Computed values

| Formula | Space group | Case | Method | Remark | Shortest C–C distance [Å] | d_min(C–Si) [Å] | d_min(C–Mo) [Å] | Shortest Si–Si distance [Å] | d_min(Si–Mo) [Å] | Shortest Mo–Mo distance [Å] |
|---|---|---|---|---|---|---|---|---|---|---|
| Mo3Si | Pm-3n | randomly placed C atoms on Mo sites, 6.2 per 100 lattice sites, or 8% of the Mo sites | PBEsol | many defects may have changed form on relaxing | 2.96 | 1.90 | 2.06 | 3.81 | 2.46 | 2.35 |